Computed values

Q: What does r2SCAN+rVV10 give for the reaction O-Hf(NEtMe)3* + AcOH → O-Hf(NEtMe)2(OAc)* + HNEtMe (co-reactant's ligand exchange; following O-H* + Hf(NEtMe)4 → O-Hf(NEtMe)3* + HNEtMe; the grafted Hf is bonded to one O and one OH of the surface) on low-cristobalite SiO2(101) with 4.9 single silanol groups per square nanometre (1.63 nm² cell) (remark: this method missed its lab check on barriers; a higher saddle may lie on the way; other bonds change too; the saddle may be that of another motion)?
A: The reverse reaction barrier relative to the adsorbed product state is 1.44 eV.

Task: estimate the HSE06-D3(BJ)//r2SCAN+rVV10 result for the etch step (*Ge)SiCl3 + *Ge-Cl → *Ge-*Ge + SiCl4(g) (SiCl4 leaving, with a neighbour's Cl; once the site has reacted with 2 Cl2; Ge in place of three of the site's Si neighbours) on Si(100)-(2×1) surface with every surface dimer terminated by one Cl per atom (1.18 nm² cell) (remark: r2SCAN+rVV10 missed its lab check on barriers; includes the strain of a crowded layer; other bonds change too).
Answer: activation energy of the reverse reaction, measured from the adsorbed products 1.50 eV